We ran harmonic transition-state theory on r2SCAN+rVV10//rev-vdW-DF2 on SiH3Cl(a) → SiH2Cl(a) + H(a) on Si-terminated TaSi2(10-12) predosed to a coverage of 9.2 Cl atoms/nm² (A = 1.53 nm²) (remark: the same calculation in rev-vdW-DF2 missed its lab check on clean surfaces' barriers; the layer has a lower arrangement that the search missed; the barrier may be too high, as the path starts above the reactants' lowest state; the surface itself rearranges; counts from the reactant's rearranged layer; the top may be too high, as its layer is in a higher form than the reactant's; may include a further rebuilding of the surface; the layer is metastable) and found that its log10 of the probability of reaction per impinging gas molecule at 300 °C, provided the layer does not block it is -15.9. When the reaction Ir(CH2CHCHCH2)(Cp)* → Ir(cyclo[CCHCHCHCH])(CH2CHCHCH2)* + H* on Ir(211) precovered with 7.7 CO per nm² (A = 1.82 nm²) is calculated with harmonic transition-state theory on RPBE//rev-vdW-DF2 (remark: may be too fast, as any rise to the separated fragments isn't counted), the log10 of the probability of reaction per impinging gas molecule at 300 °C, provided the layer does not block it is -21.9. When the elementary step SiHCl3* → SiCl3* + H* on the Rh-precovered (20.2 per nm²) Si-terminated RhSi(011) surface of MnP type, axes b < a < c (A = 1.58 nm²) is calculated with harmonic transition-state theory on RPBE//rev-vdW-DF2 (remark: the path may rise further; only an estimate, as no saddle converged; may be too fast, as any rise to the separated fragments isn't counted; further bonds break past the saddle), the log10 of the reactive uptake coefficient per gas-surface collision at T = 300 °C is -8.8. We ran harmonic transition-state theory on r2SCAN+rVV10//rev-vdW-DF2 on the reaction Ti(N(CH3)2)3(Cp)* → Ti(N(CH3)2)2(Cp)* + N(CH3)2* on Si-terminated C54-TiSi2(111) precovered with 17.6 Ti per nm² (A = 1.82 nm²) (remark: the same calculation in rev-vdW-DF2 missed its lab check on clean surfaces' barriers; the surface itself rearranges; may be too fast, as any rise to the separated fragments isn't counted) and found that its log10 of the reactive uptake coefficient per gas-surface collision at T = 300 °C is 0.0. When Cl loss from adsorbed NiCl2 to give NiCl* and Cl* on the Al/Ni termination of NiAl(110) after preadsorption of 7.5 CH3/nm² (A = 0.94 nm²) is calculated with harmonic transition-state theory on rev-vdW-DF2 (remark: this method missed its lab check on clean surfaces' barriers; the layer has a lower arrangement that the search missed; the saddle has no imaginary mode on a rigid slab; the layer rearranges into a higher form than its reference, and a lower one may exist; the barrier may be too low, as DFT didn't follow the whole path), the log10 of the probability of reaction per impinging gas molecule at 300 °C, provided the layer does not block it is 0.0. When W(CH3)6* → W(CH2)(CH3)5* + H* on Si-terminated tetragonal WSi2(112) with 7.2 H/nm² preadsorbed (A = 1.24 nm²) is calculated with harmonic transition-state theory on r2SCAN+rVV10//rev-vdW-DF2 (remark: the same calculation in rev-vdW-DF2 missed its lab check on clean surfaces' barriers; any barrier to entering the layer is left out; only an estimate, as no saddle converged; may be too fast, as any rise to the separated fragments isn't counted), the log10 of the probability of reaction per impinging gas molecule at 300 °C, provided the layer does not block it is -6.0. We ran harmonic transition-state theory on r2SCAN+rVV10//rev-vdW-DF2 on the decomposition of Al(C2H5)3* to Al(C2H5)2* + C2H5* on CH2CHCH2-covered Al/Co-terminated CoAl(110) at 2.2 CH2CHCH2/nm² (A = 0.91 nm²) (remark: the same calculation in rev-vdW-DF2 missed its lab check on clean surfaces' barriers; no saddle, as the path falls straight to the products; the slab's lower magnetic state isn't used; may be too fast, as any rise to the separated fragments isn't counted) and found that its log10 of the probability of reaction per impinging gas molecule at 300 °C, provided the layer does not block it is 0.0. When the reaction Al(N(CH3)2)3* → Al(N(CH3)2)2* + N(CH3)2* on Al-terminated RuAl(100) precovered with 1.9 (EtCp) per nm² (A = 1.61 nm²) is calculated with harmonic transition-state theory on rev-vdW-DF2 (remark: this method missed its lab check on clean surfaces' barriers; the layer has a lower arrangement that the search missed; the layer rearranges into a higher form than its reference, and a lower one may exist; the search may have missed a lower arrangement of the layer; may be too fast, as any rise to the separated fragments isn't counted), the log10 of the probability of reaction per impinging gas molecule at 300 °C, provided the layer does not block it is 0.0. We ran harmonic transition-state theory on r2SCAN+rVV10//rev-vdW-DF2 on the dissociation of adsorbed RuO4 into adsorbed RuO3 and O on CO-precovered Ru(10-15) (8.9 CO per nm²) (A = 1.35 nm²) (remark: the same calculation in rev-vdW-DF2 missed its lab check on clean surfaces' barriers; the barrier may be too high, as the path starts above the reactants' lowest state; the layer rearranges into a higher form than its reference, and a lower one may exist; the search may have missed a lower arrangement of the layer; the saddle is mainly another motion than the bond's breaking; may be too fast, as any rise to the separated fragments isn't counted) and found that its log10 of the probability of reaction per impinging gas molecule at 300 °C, provided the layer does not block it is 0.0. When CoCl2(ad) → CoCl(ad) + Cl(ad) on Co/Si-terminated CoSi(100) precovered with 13.7 × 10¹⁴ Si atoms/cm² (A = 1.17 nm²) is calculated with harmonic transition-state theory on optB88-vdW//rev-vdW-DF2 (remark: the same calculation in rev-vdW-DF2 missed its lab check on clean surfaces' barriers; the saddle has no imaginary mode on a rigid slab), the log10 of the reactive uptake coefficient per gas-surface collision at T = 300 °C is 0.0. When the reaction ScCp2Cl* → ScCp2* + Cl* on Al/Sc-terminated Al3Sc(111) precovered with 10.3 H per nm² (A = 2.03 nm²) is calculated with harmonic transition-state theory on r2SCAN+rVV10//rev-vdW-DF2 (remark: the same calculation in rev-vdW-DF2 missed its lab check on clean surfaces' barriers; any barrier to entering the layer is left out; may be too fast, as any rise to the separated fragments isn't counted), the log10 of the probability of reaction per impinging gas molecule at 300 °C, provided the layer does not block it is -2.0. When the reaction Rh(C2H4)2(acac)* → Rh(C2H4)(acac)* + C2H4* on Rh(111) precovered with 10.2 H per nm² (1.57 nm² cell, acac: acetylacetonate) is calculated with harmonic transition-state theory on RPBE//rev-vdW-DF2 (remark: DFT didn't follow the whole path; may be too fast, as any rise to the separated fragments isn't counted), the log10 of the probability of reaction per impinging gas molecule at 300 °C, provided the layer does not block it is -16.6.